Simulation summary

PET-MAD-S 1.6+D3(BJ) (machine-learned potential) predicts that C20H14N4 in P-1 (at 3 gigapascals) has an atomic volume of 8.2 Å³/atom.